First-principles data

Calculations on W_V in palmierite-type Ba₃O₈V₂ (optimal growth conditions for forming the defect) with r²SCAN with HSE06 band edges (remark: further charges may be stable) yield a formation energy (charge 0, Fermi level at VBM) of 0.67 eV.
Calculations on Bᵢ in melt-quenched amorphous Ti₀.₃₃₃₃O₀.₆₆₆₇ (site average) with DFT-r2SCAN (remark: the same calculation in HSE06 failed its lab check; a learned potential made the glass) yield an ε(3+/2+) − E_v of 2.70 eV, an ε(2+/+) − E_v of 2.86 eV and an ε(3+/+) − E_v of 2.77 eV.
Calculations on F₆InZn (space group R3̄) with DFT-r2SCAN yield a phonon entropy S_ph(50 K) of 18.4 J/(mol K).
Calculations on O₇Si₂VZr (space group C2) with r²SCAN+U yield an rms displacement of Zr along the a axis at 298 K of 0.059 angstrom, an rms displacement of Zr along the b axis at 298 K of 0.059 angstrom, a u_rms of Zr along c at 298 K of 0.061 angstrom, an rms displacement of V along the a axis at 298 K of 0.069 angstrom, an rms displacement of V along the b axis at 298 K of 0.065 angstrom and a u_rms of V along c at 298 K of 0.072 angstrom.
Calculations on wilhelmkleinite (As₂Fe₂H₂O₁₀Zn) with r²SCAN+SOC yield a m_orb(Fe) for M ∥ [0.96 0 1] of 0.015 Bohr magnetons and a m_orb(Fe) for M ∥ a of 0.014 Bohr magnetons.
Calculations on SrYCuTe2Se (space group Cmcm) with GW (G0W0 from r²SCAN) yield a calculated minimum vertical gap between the valence and conduction bands of 2.04 eV, a calculated electronic band gap E_g with SOC included of 1.52 eV and a calculated min. direct gap (incl. SOC) of 1.93 eV.
Calculations on α-Na₂O₅Si₂ (at a temperature of 300 K) with DFT-r2SCAN yield a frequency at 50% cumulative lattice thermal conductivity of 72 1/cm.
With DD-RSH-CAM, we obtain for W_Sb in Bi₃O₇Sb (space group P1̄) (1a site at (0, 0, 0)) an ε(+/0) − E_v of 3.07 eV, an E_c − ε(+/0) of 1.11 eV, an ε(0/-) − E_v of 3.72 eV and an E_c − ε(0/-) of 0.46 eV.
With r²SCAN+rVV10, we obtain for La₃NP (space group P2₁/m) a V_zz(P) of -1.16 ×10²¹ V/m², a phosphorus electric field gradient (EFG) asymmetry parameter of 0.31 and a V_zz(N) of -1.83 ×10²¹ V/m².
Calculations on As₃BiLa₂ (space group Imm2) with r²SCAN+rVV10 shifted to the HSE06 gap yield a direct absorption onset at α = 10 μm⁻¹ of 1.04 eV.
With DFT-r2SCAN, we obtain for the 197Au Mössbauer parameters of Au₂S₂Y₇ (space group Imm2) a quadrupole splitting (QS) at the Au site of -2.38 mm/s, a V_zz(Au) of -20.2 ×10²¹ V/m² and a gold electric field gradient (EFG) asymmetry parameter of 0.84.
Calculations on Nb on Zr's site in Ca2ZrO4 (space group Pbam) with r²SCAN with HSE06 band edges yield a number of unpaired electrons in the -1 charge state of 2.